## monoclinic AgSbBr4 (space group P2/m, no. 10), two-dimensional crystal, 1 layer thick
PBE+D3(BJ) results
nearest-neighbor distance averaged over all atoms: 2.821 Å
vertical distance between the top and bottom atoms: 3.455 Å
cell parameter a: 4.046 Å
b lattice parameter: 7.159 Å

## trigonal AgGaO2 (silver gallium oxide) (space group P3m1, no. 156), (11-20) face, 9.3 Å thick film
DFT (LDA) results
remark: doubtful: the cells may differ in a second way, such as a distortion that only some of them made, so their differences needn't come from the stated change
electron affinity: 5.49 eV

## monoclinic GaAlS3 (gallium aluminum sulfide) (space group C2/m, no. 12), (100) face, 22.7 Å thick film
HSE06@PBE results
calculated lowest direct band-gap energy E_dir: 1.854 eV

## TaNbC2 (space group P4/mmm), (110) surface, 8.9 Å film
WC results
electronic density of states near the Fermi level (within about 0.2 eV): 0.423 states/eV per atom

## monoclinic SiGeN2O (space group Cc, no. 9)
DFT (PBEsol) results
mixing energy relative to Ge2N2O and Si2N2O in the Cmc21 structure: 1.234 meV per atom

## tetragonal BaCdSbF (space group P4/nmm, no. 129), (100) face, 7.0 Å thick film
DFT (PBE) results
electron affinity: 2.76 eV

## rhombohedral CuInSe2 (copper indium selenide) (space group R3m, no. 160), (11-20) face, 4.2 Å thick film
PET-MAD-S 1.6 (machine-learned potential) results
surface energy per unit area: 0.31 J/m^2

## Li2TaNbO6 (space group R3), neutral Nb vacancy, 40-atom cell, from the pure elements
DFT (r2SCAN) results
formation energy E_f: 18.43 eV

## Fe2SSe (space group P4mm), sheet, 1 layer
DFT (PBEsol) results
electronic density of states near the Fermi level (within about 0.2 eV): 0.613 states/eV per atom

## B20 OsSi, neutral silicon vacancy (V_Si), Os-rich limit, 32-atom supercell
SevenNet-l3i5 (machine-learned potential) results
formation energy E_f: 1.45 eV

## orthorhombic TiO2 (titanium oxide) (space group Pnma, no. 62), (001) face, 18.0 Å thick film
DFT (PBEsol) results
surface energy per unit area: 0.79 J/m^2
experiment: TiO2 (rutile, P42/mnm): mean surface energy 2.2 J/m² (calorimetry)

## trigonal MgZnSe2 (magnesium zinc selenide) (space group P3m1, no. 156), neutral selenium-on-zinc antisite defect (Se_Zn), 36-atom supercell at -0.8% equibiaxial strain parallel to (0001), pure elements as reservoirs
PBE+D3(BJ) results
remark: doubtful: it includes the strain energy of another functional's geometry
formation energy E_f: 3.08 eV